r²SCAN-D4//ωB97X-D3(BJ) predicts that the gas-phase dissociation GaMe(SH) → Ga(SH) + CH3 (remark: not checked against measurements) has a bond dissociation energy at 0 K of 1.17 eV.

BEEF-vdW on rev-vdW-DF2 geometries gives an ordered monolayer of the thiol C12H23F3S (R-SH → RS* + ½ H2, R = 12,12,12-trifluorododecyl) on Co(0001) (clean surface) (3.17 molecules/nm², 1 per cell) (remark: not checked against measurements; uncertain by about 0.2 μB) a change in the ferromagnetic slab's spin moment on coating of -0.5 μB per molecule.

DD-PBE0 on HSE06 geometries predicts that the C_O-C_O associate in low quartz (silica) (charge -1, spin 1/2, about C1 symmetry, nucleus: O with 2 Si at 1.60 to 1.64 Å, 2.86 Å from the atom with the most spin) has an isotropic ¹⁷O hyperfine coupling a of -10.6 MHz, an axial ¹⁷O hyperfine coupling b (A∥ = a + 2b) of -1.68 MHz, a quadrupole coupling eQVzz/h of ¹⁷O of -5.22 MHz and a net spin on the atom (in its Voronoi cell) of 0.012 electrons.

LAK on r²SCAN geometries gives an O vacancy holding one H (charge 0; as H on metal; the missing O was bonded to 3 In and 1 Ga; nearest metals In at 1.9 Å, Zn at 2.1 Å, In at 2.3 Å, Ga at 3.0 Å and Ga at 3.5 Å) in amorphous InGaZnO4 of low density (5.53 g/cm³) (remark: not checked against measurements; a learned potential made the glass; this form is never the stable one in HSE06) a standard deviation of the whole ESR pattern from In, Ga and H hyperfine splittings of 398.5 mT, a standard deviation of the whole ESR pattern from In, Ga and H hyperfine splittings (without the nucleus that adds most) of 52.3 mT and a participation ratio of the spin (as a share of a cell of about 170 atoms) of 0.047.

PBE0-D3(BJ)//ωB97X-D3(BJ) gives the gas-phase dissociation Pt(MeCp)Me3 → Pt(MeCp)Me2 + CH3 (remark: not checked against measurements) a bond dissociation energy at 0 K of 2.17 eV.

harmonic transition-state theory on RPBE//rev-vdW-DF2 gives the reaction of adsorbed NH3 with adsorbed F to form adsorbed NH2 and HF on the N-terminated (10-11) surface of ε-TaN (remark: the saddle has no imaginary mode on a rigid slab; a reactant or product has no intact minimum) a log10 of the forward rate constant in s⁻¹ (200 °C, per site at unit coverages) of -9.7, a log10 of the forward rate constant in s⁻¹ (300 °C, per site at unit coverages) of -5.9 and a log10 of the forward rate constant in s⁻¹ (400 °C, per site at unit coverages) of -3.2.

DFT-r2SCAN predicts that polar orthorhombic (Pca21) HfO2 with In on 6.25% of the cation sites and compensating vacancies on 1.56% of the O sites (film orientation (111), +2% biaxial strain, Hf30In2O63 simulation cell, one quasi-random structure) (remark: not checked against measurements) has a lattice constant a of 5.304 Å, a lattice constant b of 5.081 Å and a lattice constant c of 5.102 Å.

scalar-relativistic MP2 gives a two-atom system of uncharged Ti and Co in free space (b = 0 trajectory on the lowest electronic state found, as a function of relative translational energy) (remark: not checked against measurements; far from CCSD(T), as second order isn't enough) a distance of closest approach (at 30 eV) of 1.069 Å.

harmonic transition-state theory on optB88-vdW//rev-vdW-DF2 predicts that the reaction CH3CH(CH2)NCHCNC(CH2)CH2* → CH3CH(CH2)NCHCNCCH2* + CH2* on Ni-terminated δ-Ni2Si(100) (axes b < a < c) (remark: the same calculation in rev-vdW-DF2 missed its lab check on barriers) has a log10 of the forward rate constant in s⁻¹ (200 °C) of -1.5, a log10 of the forward rate constant in s⁻¹ (300 °C) of 0.9, a log10 of the forward rate constant in s⁻¹ (400 °C) of 2.7 and a log10 of the backward rate constant in s⁻¹ (300 °C, per site at unit coverages) of 7.8.

DFT-r2SCAN predicts that Ni on Al's site in Al3Nb (space group I4/mmm) (the 4d Al site, D022 structure) has a relaxation volume (256-site supercell) of -3.3 Å³, a distance from the defect atom to the nearest Al atom of 2.59 Å and a Bader charge of the Ni defect atom of -1.38 e.

transition-state theory on rev-vdW-DF2//r²SCAN+rVV10 predicts that tetrakis(dimethylamido)zirconium adsorbed on a full inhibitor layer of (dimethylamino)trimethylsilane (bound by SiMe3(NMe2) → SiC5H14N* + ½ H2; 2.0 per nm²), less one molecule per cell, on bare (110) face of tungsten (A = 1.48 nm² per cell) (remark: not checked against measurements; with estimated vibrations) has a Arrhenius activation energy of molecular desorption (250 °C) of 1.88 eV, a log10 of the rate constant of molecular desorption in s⁻¹ (150 °C) of 1.7, a log10 of the rate constant of molecular desorption in s⁻¹ (250 °C) of 6.0 and a log10 of the rate constant of molecular desorption in s⁻¹ (350 °C) of 8.9.

rev-vdW-DF2 gives the band of the Si-O stretch of OH bonded to Si (2 modes per cell) at the reacting site before the step O-H* + HfCl4 → O-HfCl3* + HCl on (OH + H)/Si(100)-(2×1) with one pair on every dimer and all pairs oriented alike along the row (in-plane cell area of 1.2 nm²) (remark: not checked against measurements) an infrared intensity (per cell, field normal to the surface) of 110 km/mol.

rev-vdW-DF2 gives surface-bound atomic sulfur on iridium (100) (1.7 S atoms per nm², energetically preferred site) (remark: this method missed its lab check on pure metals; the real surface reconstructs, unlike this one) an adsorption energy (S taken from gaseous H2S minus H2, negative if exothermic) of -2.88 eV.

ωB97M-V/SMD//B3LYP-D4 with no outer waters gives [Pb(C2H3O2)(H2O)3]+ in aqueous media (roughly square pyramidal, singlet, ligand bound by 2 carboxyl O; ligand, in any protonation state: acetate) a lowest Wiberg bond order from Pb to the ligand's carboxyl O of 0.21, a highest Wiberg bond order from Pb to the ligand's carboxyl O of 0.30, a lowest Wiberg bond order from Pb to water of 0.21 and a highest Wiberg bond order from Pb to water of 0.22.

r²SCAN+rVV10 predicts that tetragonal (P42/nmc) HfO2 with Ti on 18.8% of the cation sites (stress-free, one quasi-random Hf26Ti6O64 cell) (remark: the tetragonal cell is distorted, and is tetragonal only on average) has an effective coordination number of Ti of 5.0, a mean bond length of Ti of 1.931 Å, an effective coordination number of Hf of 6.3, a mean bond length of Hf of 2.117 Å, an effective coordination number of O of 3.0 and a mean bond length of O of 2.075 Å.

detailed balance with unit sticking on RPBE//rev-vdW-DF2 gives CH3NCH2 on Al/Ir-terminated IrAl(110) (remark: the same calculation in rev-vdW-DF2 missed its lab check on binding energies) a log10 of the desorption rate constant in s⁻¹ (200 °C) of 12.2, a log10 of the desorption rate constant in s⁻¹ (300 °C) of 13.2 and a log10 of the desorption rate constant in s⁻¹ (400 °C) of 13.9.

ωB97X-D3(BJ) predicts that gaseous GeH2(CO)⁺ (doublet, cation of: carbonyldihydridogermanium) has a Ge-H distance (center to ligand) of 1.527 Å, a Ge-C distance of 2.088 Å, a C-Ge-H angle of 99 degrees and a H-Ge-H angle of 122 degrees.

ωB97M-V/SMD//B3LYP-D4 predicts that transition state 2 of the aqueous-phase Ga(OH)2(H2O)-OGa(OH)2(H2O) + HCl reaction (Ga–O scission, cluster model of Ga2O3) (3 further explicit waters, etchant at 1 mol/L, its parts already together, a path on which the metal first binds the new group; at this point: Ga-O breaks) has a Ga-O Wiberg bond order (bond to the leaving group) of 0.13, an intrinsic atomic orbital charge on the central Ga of 1.21 e and an intrinsic atomic orbital charge on the leaving O of -0.88 e.

transition-state theory on HSE06-D3(BJ)//r²SCAN+rVV10 predicts that the reaction BuCCH → C6H10* (in which the surface's Si-N bond parts; BuCCH = 1-hexyne) on NH2/NH-terminated amorphous Si3N4 (4.3 NH2/nm², 4.3 NH/nm²) (10 Pa gas pressure, 1.16 nm² cell) (remark: r2SCAN+rVV10 missed its lab check on sticking probabilities; its edge-sharing tetrahedra may be unusually reactive; one patch of a glass that a learned potential made; the slab has a lower form; with estimated vibrations) has a log10 of the rate constant of the reaction from the adsorbed state in s⁻¹ (250 °C) of -9.4.

DFT-r2SCAN gives an O atom (bonded to 2 In, 1 Ga and 1 Zn at 1.85 to 2.37 Å) in amorphous InGaZnO_x (In/Ga/Zn molar ratio 3/1/2) (non-defective cell, melt-quench realization 5) (remark: such values missed their lab check; a learned potential made the glass) a quadrupole coupling C_Q of ¹⁷O of -3.46 MHz and a field-gradient asymmetry η of 0.51.

scalar-relativistic r²SCAN predicts that a two-atom system of uncharged As and Tl in free space (lowest electronic state found, interaction energy divided by the bare nuclear Coulomb repulsion) (remark: not checked against measurements; lacks spin-orbit coupling, which matters here) has a screening function (1.1 Å apart) of 0.00398, a screening function (1.2 Å apart) of 0.00274, a screening function (1.3 Å apart) of 0.00189, a screening function (1.4 Å apart) of 0.00130, a screening function (1.5 Å apart) of 0.000881 and a screening function (1.6 Å apart) of 0.000586.

PBEsol + Landauer transport predicts that intergranular Ti in hcp Ru (Σ7 (0001) twist boundary) (taking the place of ruthenium atoms, 2.26 solute atoms per square nanometre) (remark: the same calculation in r2SCAN missed its lab check on pure metals' clean boundaries; the solute changed the boundary's structure; may not be converged) has a specific resistance added to the clean boundary's of 0.051 fΩ m², a specific resistance of 0.676 fΩ m², a mean electron reflection probability of 53.1 % and a Landauer conductance per area of 0.7858 ×10¹⁵ S/m².

rev-vdW-DF2 predicts that the surface reaction SiH3F* → SiH2F* + H* on the Si-terminated PtSi(011) surface (axes b < a < c) (remark: this method missed its lab check) has an activation barrier from the adsorbed reactant of 0.37 eV and an energy of the transition state relative to the gas-phase reactant of 0.12 eV.

ωB97X-D3(BJ) predicts that gaseous TiEtCl (name: chloro(ethyl)titanium) has a Ti-C distance (center to ligand) of 2.099 Å, a Ti-Cl distance of 2.265 Å and a C-Ti-Cl angle of 141 degrees.

RPBE ΔSCF on r²SCAN+rVV10 geometries gives a surface Ru atom (bonded to 6 Al and 4 Ru, and to F and B of the adsorbate; 0.1 Å above the adsorbate-free surface's top heavy atom; one of 2 alike) beside intact adsorbed BF3 on bare (110) face of RuAl (adsorbed at an areal density of 1.00/nm²) (remark: its lab check passed, but had no case like this) a core-level Ru 3d5/2 binding-energy shift (relative to the substrate's own line) of 0.01 eV.

ωB97M-V//r²SCAN+rVV10 gives the reaction Sr* + 2 F* + pyridine(g) → Sr vacancy + SrF2(py)(g) (py = pyridine) at a top Sr atom (originally bonded to 7 F) on SrF2 (111) (surface area of 1.29 nm² per cell) (remark: not checked against measurements) an overall reaction energy per atom removed of 5.91 eV.

HSE06 on r²SCAN geometries gives an O atom (neighbours Ga at 1.89 Å (which has 3 O), Zn at 1.99 Å (4 O), Zn at 2.02 Å (4 O), Zn at 2.11 Å (4 O); 3.04 Å from the defect) at an O vacancy (charge +1; the missing O was bonded to 1 In, 1 Ga and 1 Zn; nearest metals Ga at 1.8 Å, Zn at 2.1 Å, In at 2.4 Å, Zn at 3.3 Å and Zn at 3.8 Å) in amorphous InGaZnO_x (In/Ga/Zn molar ratio 5/1/6) (remark: a learned potential made the glass; it may ionize in a larger cell; this form is never the stable one in HSE06) a net s spin on the atom (in its PAW sphere) of 0.008 electrons and a net p spin on the atom (in its PAW sphere) of 0.055 electrons.

ωB97M-V/SMD//B3LYP-D4 predicts that the reaction HF + SiF(SiH3)3 → SiF2(SiH3)2 + SiH4 in aqueous solution (non-ionized species at 1 mol·L⁻¹ in pure water, solvent not modeled explicitly) (remark: checked against only a few measurements; the continuum hydrates HF too weakly) has a Gibbs energy of reaction at 25 °C of -130.2 kJ/mol and an electronic energy of reaction of -122.4 kJ/mol.

DFT-r2SCAN gives an O atom (of a hydroxyl; neighbours Ga at 1.88 Å (which has 4 O), Zn at 2.05 Å (5 O), Zn at 2.24 Å (5 O); H at 1.010 Å; 1.01 Å from the defect) at interstitial H (charge +1; as a hydroxyl; nearest metals Zn at 2.3 Å, Ga at 2.4 Å, Ga at 2.7 Å, Zn at 2.8 Å and Zn at 3.2 Å) in amorphous InGaZnO_x (In/Ga/Zn molar ratio 1/1/4) (remark: not checked against measurements; a learned potential made the glass; includes a lasting rearrangement of the glass; without the cell's charged background, about 0.2 eV higher per unit of positive charge; with the core hole its sign may differ) an initial-state O 1s binding-energy shift (relative to its element's mean in the defect-free film) of 0.85 eV and an initial-state O 1s binding-energy shift (relative to the same atom without the defect) of 1.20 eV.

r²SCAN+rVV10 predicts that the reaction OH* + EtSH → SEt* + H2O (EtSH = ethanethiol) on amorphous Al2O3 with 7.2 OH per nm² (1.11 nm² cell) (remark: not checked against measurements; one patch of a glass that a learned potential made; other bonds change too; the slab has a lower form) has a reaction energy (from the separated reactants to the adsorbed products) of -0.18 eV, a reaction energy (from the separated reactants to the separated products) of 0.97 eV and a desorption energy of the gaseous product of 1.15 eV.

rev-vdW-DF2 on r²SCAN+rVV10 geometries predicts that single Ca atom on free-standing ML 1H-MoS2 with a pair of nearest-neighbour vacant S columns (remark: the same calculation in r2SCAN+rVV10 missed its lab check) has an energy relative to the free atom (at the transition state for passing through) of 0.01 eV and an energy relative to an adatom on the pristine sheet (at the transition state for passing through) of 1.36 eV.

PBE0-D3(BJ)//ωB97X-D3(BJ) gives the gas-phase dissociative electron attachment e⁻ + Cu(OMe)2 → Cu(OMe) + OCH3⁻ (remark: not checked against measurements; the double hybrid and the other functionals disagree) a thermochemical threshold energy at 0 K of 1.23 eV.